Relaxed structures from a DFT study of Ga on Si's site near the interface of Si3N4 on the polar faces of GaN

They can include metastable forms and reference structures, such as a clean host or a free molecule. Learned potentials proposed many of the starting structures, and made any amorphous part.

A periodic cell (Ga76H21N146Si49, charge +1), relaxed in HSE06:
292
Lattice="11.4786 0 0 -0.4415 11.4701 0 -0.2932 -0.2245 23.9293" pbc="T T T"
H 7.219 10.329 0.022
N 10.149 1.238 0.438
N 0.017 6.632 0.53
N 9.169 4.42 0.687
N 6.984 1.977 0.82
N 3.849 2.712 0.839
N 6.107 4.998 0.756
N 2.157 8.859 0.828
N 10.526 9.643 0.782
N 4.295 11.087 0.773
N 1.673 0.46 0.93
N 3.03 5.766 0.931
N 8.289 7.367 0.923
N 5.249 8.083 0.898
N 0.737 3.545 0.974
N 7.404 10.411 1.009
Ga 8.732 2.51 1.241
Ga 10.117 7.841 1.345
Ga 9.216 10.984 1.316
Ga 0.35 1.708 1.408
Ga 5.692 3.188 1.417
Ga 10.936 4.875 1.433
Ga 4.757 6.271 1.423
Ga 1.738 7.041 1.374
Ga 0.821 10.164 1.386
Ga 6.527 0.284 1.457
Ga 3.405 0.915 1.469
Ga 2.544 4.038 1.475
Ga 7.832 5.572 1.456
Ga 3.907 9.342 1.499
Ga 6.988 8.624 1.561
N 8.79 2.509 3.271
N 10.096 7.853 3.308
N 9.207 10.941 3.297
N 6.523 0.2 3.406
N 3.466 0.949 3.411
N 0.344 1.727 3.376
N 5.646 3.267 3.375
N 2.567 4.006 3.422
N 10.946 4.845 3.361
N 7.858 5.556 3.377
N 4.796 6.32 3.383
N 1.679 7.091 3.351
N 3.899 9.368 3.414
N 0.808 10.13 3.353
N 6.99 8.616 3.463
Ga 1.676 0.451 4.009
Ga 10.069 1.236 4.008
Ga 7.008 2.002 3.961
Ga 3.899 2.739 4.039
Ga 0.785 3.517 3.999
Ga 9.194 4.272 3.989
Ga 6.092 5.034 4.026
Ga 3.011 5.808 3.996
Ga -0.071 6.606 4.027
Ga 8.341 7.338 4.018
Ga 2.115 8.864 4.025
Ga 10.515 9.652 3.975
Ga 7.445 10.429 4.011
Ga 5.22 8.089 4.061
Ga 4.341 11.158 4.065
N 7 1.988 5.932
N 9.203 4.276 5.939
N 10.523 9.649 5.933
N 1.683 0.454 5.971
N 10.082 1.223 5.965
N 3.894 2.741 5.984
N 0.802 3.511 5.956
N 6.105 5.036 5.964
N 3.013 5.807 5.953
N -0.073 6.586 5.969
N 8.336 7.346 5.958
N 5.218 8.095 5.992
N 2.122 8.875 5.968
N 7.447 10.414 5.961
N 4.336 11.159 6.003
Ga 6.555 0.21 6.603
Ga 3.441 0.963 6.631
Ga 0.372 1.732 6.627
Ga 8.753 2.495 6.592
Ga 5.668 3.245 6.596
Ga 2.568 4.023 6.605
Ga 10.97 4.79 6.593
Ga 7.876 5.555 6.568
Ga 4.776 6.301 6.607
Ga 1.704 7.086 6.601
Ga 10.094 7.88 6.604
Ga 6.997 8.625 6.58
Ga 3.887 9.37 6.616
Ga 0.8 10.149 6.628
Ga 9.208 10.91 6.615
N 8.754 2.496 8.543
N 5.662 3.236 8.546
N 10.988 4.789 8.544
N 7.875 5.564 8.504
N 1.713 7.086 8.54
N 6.992 8.625 8.522
N 6.544 0.193 8.563
N 3.443 0.964 8.583
N 0.385 1.726 8.598
N 2.574 4.017 8.561
N 4.783 6.287 8.551
N 10.104 7.903 8.552
N 3.888 9.354 8.553
N 0.812 10.145 8.594
N 9.211 10.906 8.573
Ga 9.2 4.299 9.13
Ga -0.059 6.599 9.14
Ga 8.33 7.352 9.124
Ga 5.231 8.08 9.143
Ga 10.082 1.226 9.195
Ga 6.989 1.977 9.19
Ga 3.893 2.748 9.218
Ga 0.828 3.512 9.241
Ga 6.125 5.016 9.16
Ga 3.009 5.798 9.202
Ga 2.13 8.857 9.224
Ga 7.439 10.395 9.19
Ga 4.317 11.138 9.18
Ga 1.702 0.44 9.284
Ga 10.541 9.676 9.286
N 8.344 7.371 11.039
N 10.063 1.24 11.136
N 9.198 4.336 11.055
N 6.142 4.979 11.112
N -0.061 6.63 11.061
N 5.246 8.04 11.081
N 4.28 11.085 11.116
N 6.993 1.957 11.158
N 3.896 2.752 11.176
N 0.829 3.526 11.238
N 3.005 5.797 11.151
N 2.145 8.827 11.18
N 7.43 10.389 11.159
N 1.715 0.422 11.263
N 10.552 9.736 11.319
Ga 6.478 0.152 11.715
Ga 8.774 2.56 11.698
Ga 10.96 4.863 11.652
Ga 7.873 5.617 11.717
Ga 4.8 6.245 11.704
Ga 10.09 7.891 11.732
Ga 7 8.582 11.704
Ga 3.931 9.274 11.747
Ga 0.352 1.709 11.847
Ga 5.668 3.211 11.77
Ga 1.673 7.048 11.814
Ga 3.489 0.954 11.862
Ga 2.605 4.045 11.915
Ga 9.129 10.997 11.861
Ga 0.927 10.099 12.002
H 3.744 1.105 13.446
H 0.213 1.527 13.393
N 6.118 0.004 13.551
N 8.95 2.944 13.552
N 10.799 5.188 13.588
N 8.086 5.763 13.636
N 5.016 6.085 13.604
N 9.998 7.802 13.631
N 6.986 8.267 13.595
N 1.405 7.112 13.743
N 4.06 8.664 13.742
N 2.962 4.26 13.812
N 9.036 -0.009 13.936
N 5.584 3.12 13.88
H -0.015 4.524 14.007
N 1.566 9.797 13.956
H 6.556 3.373 14.089
Si 9.159 4.563 14.081
H 4.267 9.598 14.126
Si 8.403 7.403 14.152
Si 5.499 7.598 14.192
Si -0.219 6.822 14.264
Si 4.572 4.633 14.364
H 0.461 2.657 14.47
Si 2.387 8.325 14.48
H 9.333 10.966 14.483
Si 5.631 1.329 14.582
Si 6.973 11.171 14.62
Si 8.853 1.707 14.711
N 0.559 3.398 15.168
Si 0.904 10.586 15.248
N 7.275 1.365 15.287
Si 2.171 3.918 15.288
N 1.536 0.794 15.5
N 9.215 4.319 15.75
N 10.683 10.642 15.675
N 4.672 0.476 15.9
N 10.114 1.83 15.907
N 3.358 2.753 15.865
N 5.702 7.64 15.901
N 8.473 7.844 15.859
N 6.598 10.17 15.927
N -0.386 6.774 16.015
N 4.715 4.826 16.092
Si 10.618 3.452 16.183
N 2.812 8.03 16.169
Si -0.086 0.797 16.275
Si 3.036 1.169 16.263
H 9.049 5.107 16.359
N 1.956 5.253 16.418
Si 7.044 8.583 16.434
Si 9.812 7.573 16.896
Si 4.387 7.926 16.893
N 1.296 10.018 16.887
Si 5.286 10.868 16.918
Si 4.558 3.34 16.986
H 6.44 2.053 17.075
Si 3.456 5.393 17.207
Si 0.493 5.746 17.158
Si -0.353 10.191 17.293
N 4.253 9.577 17.508
N 11.073 4.207 17.626
Si 2.523 9.16 17.585
N 5.707 2.355 17.72
H 6.83 6.033 17.835
N 2.596 1.343 17.911
N 10.313 8.905 17.933
N -0.123 0.309 17.999
N 9.418 6.424 18.098
N 4.082 6.695 18.094
N 7.091 8.767 18.147
N 6.842 0.12 18.179
N 3.515 3.994 18.203
H 1.994 0.627 18.289
N 0.609 6.741 18.591
H 8.736 2.133 18.699
Si 7.945 5.984 18.796
Si 2.714 2.702 18.939
Si 7.371 10.363 18.878
N 9.664 2.199 19.104
Si 10.064 3.878 19.063
Si 5.886 1.282 19.166
N 2.125 8.837 19.319
Si 10.383 0.682 19.414
N 8.375 4.431 19.364
Si 10.58 6.512 19.385
N 8.988 10.673 19.485
Si 10.109 9.298 19.626
Si 6.514 8.12 19.704
Si 4.292 6.275 19.812
Si 1.615 7.267 19.932
N 5.005 -0.112 19.959
N 1.379 3.018 20.006
N 3.916 2.231 20.05
N 10.979 4.964 20.071
N 5.426 4.895 20.164
N 7.509 6.856 20.239
N 2.586 5.868 20.253
N 9.896 7.774 20.318
N 4.908 7.915 20.259
N 6.658 9.736 20.317
N 6.434 2.48 20.38
Si 7.114 4.06 20.448
N 2.171 0.297 20.469
Si 1.188 4.663 20.613
N -0.019 9.891 20.569
Si 1.732 10.047 20.556
Si 3.803 0.693 20.796
Si 4.919 3.346 20.754
Si 4.796 9.712 20.797
N 11.008 0.94 21.138
Si 1.168 1.561 21.06
H -0.377 10.699 21.094
N 0.692 7.386 21.531
Si 8.695 7.352 21.476
H 0.16 8.252 21.481
N 3.142 9.87 21.668
Si 7.264 10.051 21.922
N 8.351 0.232 22.135
N 7.294 4.381 22.178
H 7.529 0.806 22.346
N 0.828 4.883 22.282
N 9.545 6.005 22.343
N 8.206 8.712 22.337
N 9.863 2.997 22.417
N 4.502 3.619 22.4
N 5.535 10.088 22.407
N 4.147 0.916 22.462
Si 9.74 1.264 22.471
N 1.782 2.184 22.531
H 5.352 6.134 22.572
Si -0.162 6.232 22.625
Si 8.899 4.39 22.832
Si 5.732 4.752 22.933
Si 3.465 2.366 23.045
Ga 0.281 3.286 23.031
Si 4.074 10.799 22.952
H 1.924 8.629 23.737
H 10.151 9.395 23.693
H 7.946 7.31 23.844
H 5 7.917 23.811

A periodic cell (Ga151H42N292Si99, net moment 1 μB), relaxed in HSE06:
584
Lattice="11.0371 11.4701 0 -11.9201 11.4701 0 -0.2932 -0.2245 23.9293" pbc="T T T"
H -4.228 10.293 0.024
H 7.261 10.309 0.027
N -1.753 12.695 0.442
N 9.724 12.71 0.436
N 0.027 6.621 0.53
N -0.409 18.099 0.54
N -2.281 4.394 0.646
N -2.729 15.873 0.684
N 2.167 8.843 0.837
N -0.938 9.629 0.791
N -7.166 11.078 0.778
N 4.301 11.08 0.773
N -4.912 13.43 0.826
N 6.546 13.431 0.81
N -8.044 14.17 0.849
N 3.393 14.177 0.836
N 0.323 15.033 0.833
N -5.775 16.447 0.764
N 5.677 16.455 0.755
N 1.728 20.323 0.845
N -1.379 21.107 0.798
N 3.062 5.753 0.904
N -3.171 7.35 0.923
N -6.212 8.075 0.909
N 5.268 8.071 0.902
N -10.233 11.896 0.882
N 1.247 11.893 0.86
N 2.615 17.243 0.887
N -3.609 18.826 0.932
N 0.772 3.535 1.017
N -4.056 10.395 1.011
N 7.42 10.403 1.016
Ga -2.243 10.967 1.319
Ga 9.232 10.964 1.333
Ga -3.17 13.966 1.256
Ga 8.287 13.961 1.256
Ga 0.416 1.673 1.411
Ga -0.51 4.872 1.431
Ga -3.642 5.558 1.448
Ga 4.759 6.25 1.42
Ga 1.783 7.011 1.365
Ga -1.338 7.832 1.351
Ga 0.843 10.172 1.395
Ga 6.082 11.735 1.449
Ga -0.034 13.145 1.358
Ga -6.211 14.639 1.422
Ga 5.243 14.641 1.402
Ga -0.965 16.343 1.416
Ga 4.306 17.735 1.432
Ga 1.34 18.497 1.371
Ga -1.783 19.307 1.356
Ga 0.405 21.647 1.41
Ga 2.602 4.057 1.504
Ga -7.559 9.336 1.503
Ga 3.917 9.327 1.494
Ga -5.384 11.736 1.454
Ga -8.535 12.368 1.458
Ga 2.935 12.363 1.456
Ga 2.14 15.549 1.468
Ga -4.066 17.03 1.46
Ga -4.476 8.611 1.565
Ga 7.001 8.609 1.564
N -1.371 7.843 3.314
N -2.256 10.935 3.3
N 9.22 10.935 3.305
N -0.083 13.208 3.337
N -3.114 13.973 3.275
N 8.358 13.971 3.268
N -0.949 16.3 3.338
N -1.811 19.314 3.318
N 0.352 1.72 3.382
N 2.587 3.992 3.445
N -0.523 4.838 3.359
N -3.603 5.541 3.366
N 4.823 6.313 3.392
N 1.691 7.082 3.356
N -7.567 9.36 3.421
N 3.911 9.359 3.413
N 0.816 10.117 3.367
N -5.382 11.66 3.407
N 6.091 11.662 3.401
N -8.44 12.412 3.414
N 3.036 12.413 3.406
N -6.256 14.727 3.382
N 5.212 14.728 3.364
N 2.129 15.467 3.41
N -4.039 17.017 3.382
N 4.374 17.784 3.395
N 1.251 18.555 3.357
N 0.376 21.585 3.379
N -4.473 8.607 3.468
N 7.005 8.61 3.467
Ga 0.804 3.506 3.997
Ga -2.268 4.264 3.989
Ga 3.03 5.802 3.988
Ga -0.052 6.6 4.026
Ga -3.124 7.328 4.016
Ga 2.123 8.853 4.023
Ga -0.947 9.643 3.978
Ga -4.018 10.423 4.011
Ga 7.454 10.423 4.011
Ga -10.23 11.912 4.004
Ga 1.242 11.916 3.985
Ga -1.824 12.703 3.994
Ga 9.647 12.701 4.011
Ga -4.899 13.461 3.961
Ga 6.569 13.463 3.955
Ga -8.006 14.195 4.045
Ga 3.46 14.199 4.028
Ga 0.362 14.975 3.999
Ga -2.705 15.736 3.985
Ga -5.812 16.497 4.027
Ga 5.661 16.494 4.02
Ga 2.582 17.271 3.985
Ga -0.492 18.068 4.021
Ga -3.566 18.801 4.021
Ga 1.684 20.325 4.031
Ga -1.387 21.113 3.986
Ga -6.247 8.081 4.064
Ga 5.232 8.079 4.061
Ga -7.13 11.153 4.064
Ga 4.344 11.151 4.058
N -2.266 4.27 5.938
N -0.949 9.643 5.938
N -4.908 13.452 5.935
N 6.566 13.453 5.928
N -2.702 15.742 5.936
N 2.581 17.271 5.95
N -1.392 21.114 5.944
N -1.39 1.219 5.969
N 0.809 3.507 5.959
N 3.025 5.804 5.955
N -0.065 6.581 5.971
N -3.134 7.337 5.957
N -6.249 8.091 5.997
N 5.229 8.092 5.995
N -9.346 8.87 5.978
N 2.132 8.871 5.971
N -4.021 10.409 5.962
N 7.455 10.411 5.962
N -7.131 11.154 6.006
N 4.345 11.155 6
N -10.227 11.921 5.975
N 1.248 11.924 5.96
N -1.824 12.689 5.958
N -8.011 14.205 5.993
N 3.462 14.209 5.978
N 0.369 14.977 5.954
N -5.801 16.499 5.968
N 5.676 16.498 5.961
N -0.506 18.049 5.966
N -3.575 18.811 5.961
Ga 0.382 1.729 6.625
Ga -2.718 2.489 6.591
Ga 2.579 4.02 6.599
Ga -0.498 4.784 6.592
Ga -3.594 5.549 6.568
Ga 4.787 6.296 6.603
Ga 1.715 7.082 6.597
Ga -1.375 7.874 6.604
Ga -4.472 8.62 6.579
Ga 7.005 8.621 6.58
Ga -7.582 9.367 6.617
Ga 3.896 9.367 6.613
Ga -10.668 10.146 6.627
Ga 0.81 10.147 6.619
Ga -2.26 10.908 6.612
Ga 9.215 10.906 6.618
Ga -5.356 11.675 6.602
Ga 6.119 11.675 6.599
Ga -8.469 12.43 6.632
Ga 3.006 12.431 6.621
Ga -0.059 13.198 6.623
Ga -3.154 13.959 6.587
Ga -6.241 14.71 6.598
Ga 5.233 14.709 6.591
Ga 2.136 15.489 6.6
Ga -0.939 16.255 6.593
Ga -4.033 17.02 6.568
Ga 4.343 17.765 6.6
Ga 1.272 18.55 6.598
Ga -1.816 19.344 6.606
N -2.721 2.495 8.542
N -0.487 4.788 8.545
N -3.599 5.563 8.503
N -6.69 6.285 8.547
N 1.718 7.086 8.538
N -4.481 8.624 8.522
N 6.998 8.626 8.523
N -3.159 13.966 8.54
N -6.25 14.705 8.548
N 5.226 14.704 8.542
N -0.927 16.258 8.545
N -4.038 17.034 8.505
N 1.276 18.555 8.539
N 0.389 1.725 8.599
N 2.579 4.016 8.56
N 4.79 6.286 8.55
N -1.37 7.902 8.553
N -7.585 9.353 8.556
N 3.893 9.354 8.552
N -10.662 10.144 8.597
N 0.817 10.145 8.59
N -2.263 10.907 8.572
N 9.214 10.906 8.576
N -5.37 11.662 8.564
N 6.107 11.663 8.561
N -8.472 12.433 8.585
N 3.006 12.433 8.576
N -0.051 13.196 8.596
N 2.137 15.486 8.558
N -1.811 19.372 8.554
Ga -2.273 4.299 9.129
Ga -0.054 6.598 9.138
Ga -3.144 7.352 9.122
Ga -6.244 8.078 9.142
Ga 5.235 8.079 9.142
Ga -2.713 15.769 9.13
Ga -0.495 18.068 9.141
Ga -3.585 18.822 9.123
Ga -1.391 1.226 9.195
Ga 0.835 3.512 9.24
Ga -5.351 5.014 9.158
Ga 3.015 5.797 9.2
Ga -9.344 8.856 9.224
Ga 2.134 8.857 9.22
Ga -4.034 10.395 9.19
Ga 7.443 10.395 9.191
Ga -7.157 11.138 9.18
Ga 4.32 11.138 9.177
Ga -1.832 12.696 9.194
Ga -4.925 13.447 9.19
Ga 6.551 13.447 9.19
Ga -8.021 14.219 9.217
Ga 3.456 14.217 9.215
Ga 0.393 14.982 9.24
Ga -5.79 16.485 9.16
Ga 2.573 17.267 9.2
Ga -0.932 9.677 9.284
Ga -10.213 11.91 9.284
Ga 1.266 11.909 9.28
Ga -1.374 21.146 9.287
N -3.135 7.374 11.036
N -3.575 18.845 11.038
N -1.415 1.241 11.135
N -2.279 4.338 11.053
N -5.337 4.98 11.108
N 3.007 5.802 11.146
N -0.06 6.633 11.058
N -6.233 8.042 11.078
N 5.248 8.044 11.078
N -7.197 11.087 11.115
N 4.281 11.089 11.113
N -1.856 12.712 11.134
N -2.72 15.809 11.055
N -5.776 16.452 11.111
N 2.564 17.271 11.145
N -0.501 18.103 11.06
N 0.83 3.527 11.236
N -9.333 8.83 11.181
N 2.146 8.83 11.177
N -4.049 10.391 11.16
N 7.429 10.393 11.161
N -4.925 13.43 11.157
N 6.551 13.43 11.157
N -8.022 14.226 11.172
N 3.455 14.224 11.17
N 0.388 14.998 11.236
N -0.925 9.74 11.316
N -10.202 11.895 11.264
N 1.277 11.895 11.258
N -1.367 21.21 11.319
Ga -0.517 4.865 11.65
Ga -2.704 2.562 11.696
Ga -3.607 5.62 11.713
Ga -6.68 6.246 11.706
Ga 4.8 6.248 11.707
Ga -1.388 7.894 11.731
Ga -4.481 8.583 11.704
Ga 7 8.584 11.705
Ga -7.547 9.277 11.748
Ga 3.932 9.277 11.746
Ga -5.442 11.626 11.717
Ga 6.035 11.626 11.718
Ga -3.145 14.033 11.698
Ga -0.958 16.336 11.654
Ga -4.047 17.091 11.718
Ga -1.829 19.364 11.733
Ga 0.354 1.711 11.845
Ga 1.675 7.05 11.815
Ga -0.087 13.18 11.843
Ga -6.252 14.685 11.775
Ga 5.225 14.684 11.774
Ga 1.233 18.52 11.817
Ga 2.607 4.052 11.921
Ga -2.35 10.999 11.863
Ga 9.128 11 11.863
Ga -8.428 12.43 11.861
Ga 3.049 12.429 11.86
Ga 2.164 15.52 11.921
Ga -10.55 10.103 12.008
Ga 0.93 10.102 12.003
H 0.21 1.519 13.389
H -8.172 12.585 13.447
H 3.301 12.581 13.444
H -0.228 12.989 13.387
N -2.531 2.949 13.546
N -5.814 11.482 13.55
N -2.974 14.422 13.549
N -0.682 5.196 13.583
N -3.395 5.768 13.627
N -6.464 6.089 13.602
N 5.019 6.094 13.602
N -1.488 7.81 13.627
N -4.5 8.269 13.592
N 6.984 8.276 13.595
N 5.666 11.484 13.553
N -1.123 16.668 13.587
N -3.834 17.244 13.633
N -1.926 19.285 13.629
N 1.396 7.131 13.737
N -7.425 8.671 13.741
N 4.058 8.673 13.739
N 0.954 18.599 13.738
N 2.95 4.279 13.798
N 2.507 15.744 13.798
N -2.896 11.47 13.936
N 8.584 11.47 13.939
N -6.344 14.598 13.871
N 5.134 14.597 13.872
H -0.015 4.533 14.004
N -9.918 9.812 13.962
N 1.568 9.813 13.953
H -0.457 16.005 14.01
Si -2.323 4.57 14.072
Si -3.083 7.408 14.146
H -7.216 9.603 14.126
H 4.264 9.606 14.123
H -5.375 14.85 14.091
H 6.103 14.852 14.09
Si -2.764 16.042 14.078
Si -5.988 7.599 14.191
Si 5.496 7.603 14.192
Si -3.52 18.884 14.151
Si -0.223 6.832 14.26
Si -0.664 18.305 14.264
Si -7.368 16.113 14.357
Si 4.108 16.11 14.359
H 0.461 2.654 14.459
Si 2.382 8.336 14.477
H -2.158 10.975 14.486
H 9.321 10.976 14.489
H 0.014 14.122 14.462
Si 1.936 19.806 14.48
Si -4.52 11.183 14.62
Si 6.961 11.184 14.623
Si -6.316 12.806 14.582
Si 5.168 12.809 14.586
Si -3.081 13.187 14.711
Si 8.4 13.187 14.711
N 0.559 3.398 15.152
Si 0.899 10.597 15.246
N 0.114 14.866 15.155
Si 2.179 3.912 15.27
Si -10.581 10.596 15.257
N -4.66 12.846 15.283
N 6.821 12.848 15.287
Si 1.734 15.379 15.269
N -10.395 12.273 15.506
N 1.085 12.273 15.5
N -2.272 4.322 15.737
N -0.802 10.649 15.667
N -2.711 15.795 15.744
N -1.246 22.121 15.684
N -8.552 14.213 15.844
N 2.926 14.211 15.844
N -1.372 1.837 15.904
N -5.792 7.644 15.901
N 5.697 7.652 15.901
N -3.017 7.85 15.851
N -4.894 10.173 15.92
N 6.592 10.181 15.93
N -7.262 11.936 15.9
N 4.222 11.941 15.906
N -1.815 13.307 15.903
N -3.45 19.332 15.857
N -0.394 6.78 16.009
N -0.833 18.26 16.013
N -7.219 16.301 16.086
N 4.257 16.299 16.09
Si -0.862 3.46 16.16
N -8.682 8.042 16.169
N 2.807 8.043 16.165
Si -1.303 14.929 16.169
Si -0.092 0.809 16.279
H -2.43 5.11 16.349
Si -0.536 12.275 16.273
Si 2.582 12.648 16.274
Si -8.896 12.65 16.277
N 1.948 5.253 16.404
Si -4.447 8.586 16.428
Si 7.039 8.594 16.436
H -2.87 16.582 16.356
N 1.503 16.725 16.398
Si -1.677 7.578 16.889
Si -7.109 7.928 16.894
Si 4.38 7.93 16.894
N -10.191 10.03 16.899
N 1.289 10.026 16.884
Si -6.209 10.867 16.915
Si 5.276 10.871 16.921
Si -2.113 19.059 16.898
Si -7.385 14.811 16.979
Si 4.087 14.809 16.984
H -5.501 13.523 17.064
H 5.97 13.524 17.075
Si 3.445 5.394 17.203
Si 0.488 5.747 17.151
Si 2.996 16.861 17.201
Si 0.048 17.223 17.151
Si -0.363 10.196 17.286
Si -0.804 21.675 17.303
N -7.237 9.575 17.516
N 4.247 9.58 17.516
N -0.416 4.21 17.604
Si -8.97 9.163 17.597
Si 2.513 9.166 17.587
N -0.849 15.685 17.609
N -6.232 13.825 17.711
N 5.242 13.828 17.725
H -4.678 6.061 17.829
H -5.105 17.522 17.831
N -1.179 8.911 17.92
N -9.329 12.829 17.92
N 2.142 12.822 17.917
N -1.619 20.392 17.943
N -0.142 0.324 18.005
N -0.584 11.783 17.993
N -2.083 6.426 18.08
N 4.073 6.699 18.09
N -4.4 8.77 18.141
N -2.517 17.907 18.088
N 3.611 18.168 18.095
N 3.504 4.004 18.202
N 7.089 8.776 18.15
N -5.086 11.591 18.167
N 6.401 11.596 18.184
N 3.048 15.47 18.2
H -9.85 12.08 18.347
H 1.593 12.082 18.325
N 0.592 6.736 18.589
N 0.159 18.222 18.583
H -3.197 13.622 18.722
H 8.278 13.603 18.692
Si -3.558 6 18.782
Si -3.988 17.46 18.788
Si -4.119 10.364 18.867
Si 7.368 10.368 18.886
Si -9.224 14.193 18.942
Si 2.232 14.191 18.934
Si -1.441 3.896 19.026
Si -1.853 15.362 19.044
N -1.842 2.214 19.12
N -2.262 13.682 19.112
Si -6.037 12.751 19.15
Si 5.447 12.754 19.162
N -3.148 4.433 19.331
N -9.375 8.845 19.334
N 2.107 8.849 19.316
N -3.555 15.899 19.331
Si -1.108 0.7 19.416
Si -0.921 6.504 19.373
Si -1.556 12.153 19.408
Si -1.352 17.987 19.374
N -2.506 10.675 19.479
N 8.983 10.688 19.509
Si -1.38 9.298 19.615
Si -1.813 20.775 19.642
Si -4.983 8.126 19.701
Si 6.505 8.12 19.707
Si 4.278 6.273 19.811
Si 3.821 17.751 19.813
Si 1.599 7.273 19.929
N -6.934 11.374 19.946
Si 1.156 18.736 19.934
N 1.336 3.031 19.98
N 4.54 11.391 19.958
N 0.87 14.498 19.971
N -0.569 4.956 20.067
N -8.043 13.731 20.081
N 3.391 13.739 20.097
N -0.983 16.45 20.071
N 2.571 5.877 20.243
N -3.992 6.86 20.235
N -6.485 16.369 20.17
N 4.955 16.374 20.169
N -4.419 18.324 20.238
N -1.596 7.777 20.298
N -6.588 7.924 20.255
N 4.897 7.921 20.258
N -4.832 9.747 20.308
N 6.642 9.742 20.317
N 2.116 17.332 20.267
N -2.024 19.25 20.321
Si -4.411 4.081 20.42
N -5.495 13.945 20.356
N 5.953 13.963 20.378
Si -4.797 15.514 20.432
N -9.758 11.779 20.492
N 1.694 11.787 20.498
Si 1.133 4.665 20.599
N -0.036 9.899 20.554
Si -9.748 10.061 20.578
Si 1.71 10.061 20.558
Si 0.687 16.127 20.61
N -0.469 21.378 20.593
Si -6.692 9.727 20.796
Si 4.773 9.724 20.793
Si -8.12 12.184 20.807
Si 3.329 12.185 20.798
Si -7 14.824 20.755
Si 4.438 14.828 20.759
Si 0.685 13.066 21.049
Si 1.192 1.606 21.079
H -0.393 10.709 21.073
N -0.932 12.401 21.13
H -0.821 22.173 21.131
N -0.487 1.009 21.17
Si -2.797 7.384 21.45
N 0.679 7.4 21.527
H 0.139 8.259 21.469
Si -3.229 18.823 21.465
N 0.253 18.831 21.548
H -0.296 19.688 21.502
N -8.332 9.874 21.674
N 3.129 9.883 21.655
Si 7.237 10.039 21.924
Si -4.214 10.084 21.908
N -3.549 11.741 22.15
N -4.2 4.391 22.16
N 7.911 11.678 22.164
N -4.54 15.77 22.169
N 0.811 4.907 22.262
N -1.95 6.04 22.344
N -3.273 8.74 22.32
N 8.182 8.703 22.335
N 0.335 16.294 22.321
N -5.935 10.105 22.4
N 5.513 10.114 22.4
H 7.109 12.25 22.448
N -7.361 15.086 22.413
N 4.035 15.1 22.408
N -2.367 17.487 22.357
Si -1.715 1.177 22.522
N 1.846 2.211 22.517
N -1.602 2.98 22.525
H -4.355 12.288 22.47
N -7.74 12.39 22.465
N 3.628 12.398 22.473
Si -2.112 12.719 22.502
N 1.225 13.758 22.538
N -1.794 14.494 22.524
H -6.129 6.141 22.579
H 5.505 6.108 22.566
Si -0.157 6.243 22.621
Si -0.605 17.699 22.643
Si -2.619 4.481 22.819
Si -2.942 15.859 22.837
Si -6.113 16.182 22.941
Si 5.267 16.224 22.935
Si -7.399 10.805 22.957
Si 4.042 10.812 22.951
Si 2.969 13.859 23.046
Si -0.064 14.816 23.041
Ga 0.473 3.335 23.098
Si -8.421 13.839 23.05
H 1.926 8.621 23.747
H -1.301 9.388 23.701
H -1.734 20.865 23.708
H -3.512 7.299 23.845
H -6.468 7.904 23.821
H 5.016 7.899 23.813
H 1.49 20.106 23.755
H -3.953 18.764 23.852
